Diffusion of interstitial Al in rutile germanium oxide (+3 charge state) was studied in RPA+ on HSE06's orbitals (remark: this method missed its lab check), where its E_mig for diffusion along [0 0 1] equals 0.54 eV.
Mn migration by the interstitial mechanism in BN (zinc-blende, charge +2, unpaired electrons: 1) was studied in CCSD(T) embedded in RPA+ (remark: If the spin changes on the way, to 3 unpaired electrons, the barrier in r2SCAN could be as low as 2.72 eV; If the spin changes on the way, to 3 unpaired electrons, the barrier in HSE06 could be as low as 2.59 eV; In earlier runs, with structures that HSE06 relaxed itself, its barrier was 2.96 eV, so r2SCAN's may not suit this or the later methods; this method missed its lab check), where its barrier to long-range migration in 3D equals 2.85 eV.
Diffusion of interstitial Ca in diamond-cubic carbon (+2 charge state, unpaired electrons: 2) was studied in HSE06 hybrid DFT (remark: In r2SCAN a form with the displaced host atom further from the guest, or the host further rearranged, lies up to 0.6 eV below the lowest compact form; If the spin changes on the way, to 0 unpaired electrons, the barrier in r2SCAN could be as low as 2.29 eV, or lower if opposite spins part; If the spin changes on the way, to 0 unpaired electrons, the barrier in HSE06 could be as low as 2.50 eV, or lower if opposite spins part), where its E_mig for 3D diffusion equals 2.71 eV.
Diffusion of interstitial Co in zinc-blende gallium(III) arsenide (+1 charge state, unpaired electrons: 2) was studied in RPA+ on HSE06's orbitals (remark: The search reached its limit of time before it had tried every likely hop, so a lower path is likelier than usual), where its barrier to long-range migration in 3D equals 0.58 eV.
Diffusion of the S_O-V_O complex in monoclinic zirconium oxide (neutral) was studied in RPA+ on r2SCAN's orbitals (remark: In HSE06, in the smaller cell, the end of a hop relaxed to below the form that HSE06's barrier counts from, so that barrier may be too low by about 0.1 eV; this method missed its lab check), where its E_mig for diffusion along [0 1 0] equals 2.56 eV.
Within CCSD(T) embedded in RPA+, diffusion of interstitial Al in orthorhombic disilicon dinitride oxide (+1 charge state) (remark: this method missed its lab check) is found to have an E_mig for diffusion along [0 0 1] of 0.62 eV.
Ca migration by the interstitial mechanism in BeO (space group P63mc) (wurtzite, charge +2) was studied in HSE06 hybrid DFT (remark: r2SCAN's barrier changed by +0.30 eV from the smaller supercell to the larger, so it may not be converged in the cell's size), where its migration energy for two-dimensional diffusion in the (0 0 1) plane equals 1.98 eV.
Within RPA+ on r2SCAN's orbitals, diffusion of interstitial Ge in wurtzite gallium(III) nitride (+4 charge state) (remark: In r2SCAN a form with the displaced host atom further from the guest, or the host further rearranged, lies up to 0.5 eV below the lowest compact form; this method missed its lab check) is found to have a barrier height for (0 0 1) in-plane migration of 1.92 eV.
Experimentally, Al (Fm-3m) has an activation energy of diffusion of 1.34 eV (for Zn, radioisotope tracer). Within r2SCAN meta-GGA, diffusion of the Zn_Al-V_Al complex in fcc aluminum is found to have an E_mig for 3D diffusion of 0.72 eV, a maximum E_saddle among steps that move the dopant of 0.46 eV, an activation energy of the diffusion coefficient of 1.44 eV, a vacancy formation energy (VFE) of 0.79 eV and a solute-vacancy binding energy (positive when binding is favorable) of 0.07 eV.
Within RPA+ on r2SCAN's orbitals, diffusion of the F_O-V_O complex in corundum aluminium oxide (+3 charge state) (remark: The guest and the vacancy have formal charges of one sign, so they may repel, and be kept together only by the definition; this method missed its lab check) is found to have a barrier to long-range migration in 3D of 1.59 eV.
Within RPA+ on r2SCAN's orbitals, diffusion of interstitial F in bixbyite scandium(III) oxide (-1 charge state) (remark: this method missed its lab check) is found to have a barrier to long-range migration in 3D of 2.17 eV.
Within r2SCAN meta-GGA, diffusion of interstitial Ni in 4H-silicon carbide (neutral) is found to have a migration energy for two-dimensional diffusion in the (0 0 1) plane of 1.78 eV and a three-dimensional diffusion barrier (upper limit) of 2.39 eV.
Ag migration by the interstitial mechanism in SrTiO3 (tetragonal, charge +1) was studied in r2SCAN meta-GGA (remark: this method missed its lab check), where its barrier to long-range migration in 3D equals 1.29 eV.
Within HSE06 hybrid DFT, diffusion of interstitial P in ordered ferroelectric Hf0.5Zr0.5O2 (+5 charge state) (remark: r2SCAN's barrier changed by -0.33 eV from the smaller supercell to the larger, so it may not be converged in the cell's size) is found to have a migration barrier height along [1 0 0] of 1.71 eV.
Ti vacancy migration in Ti3GaC2 MAX phase (path: the easiest) was studied in r2SCAN on a learned potential's paths, where its migration energy equals 3.50 eV.
Within HSE06 hybrid DFT, diffusion of interstitial H in rutile titania (+1 charge state) (remark: The test that the top is a first-order saddle didn't settle; this method missed its lab check) is found to have an E_mig for diffusion along [0 0 1] of 0.73 eV.
Within HSE06 hybrid DFT, diffusion of interstitial Cl in bixbyite indium sesquioxide (-1 charge state) is found to have an E_mig for 3D diffusion of 2.02 eV.
Within r2SCAN meta-GGA, diffusion of interstitial Ti in rutile stannic oxide (+3 charge state, unpaired electrons: 1) (remark: At the lowest form or the saddle a carrier is only weakly bound, and spreads over much of the supercell) is found to have a migration barrier height along [0 0 1] of 0.62 eV and a three-dimensional diffusion barrier (upper limit) of 1.33 eV.
Au migration by the interstitial mechanism in WS2 (space group P63/mmc) (bulk 2H, charge +1) was studied in r2SCAN meta-GGA (remark: r2SCAN's barrier changed by -0.10 eV from the smaller supercell to the larger, so it may not be converged in the cell's size), where its migration energy for two-dimensional diffusion in the (0 0 1) plane equals 0.29 eV.
Within r2SCAN meta-GGA, diffusion of interstitial Au in zinc-blende indium(III) phosphide (+1 charge state) is found to have an E_mig for 3D diffusion of 0.66 eV.
Within HSE06 hybrid DFT, diffusion of interstitial W in orthorhombic yttrium trifluoride (+2 charge state, unpaired electrons: 2) (remark: this method missed its lab check) is found to have an E_mig for diffusion along [0 1 0] of 1.81 eV.
O vacancy migration in ilmenite-type manganese metagermanate (space group R-3, rhombohedral) (ion charge: -2, path: the easiest) was studied in r2SCAN+U on a learned potential's paths, where its migration energy equals 0.75 eV.
Within r2SCAN meta-GGA, diffusion of interstitial Ta in zircon-type hafnium orthosilicate (+5 charge state) is found to have a migration barrier height along [0 0 1] of 1.15 eV and a three-dimensional diffusion barrier (upper limit) of 1.98 eV.
Diffusion of interstitial Ca in bulk 2H-molybdenum(IV) sulfide (+2 charge state) was studied in HSE06 hybrid DFT (remark: r2SCAN's barrier changed by -0.28 eV from the smaller supercell to the larger, so it may not be converged in the cell's size), where its migration energy for two-dimensional diffusion in the (0 0 1) plane equals 1.47 eV.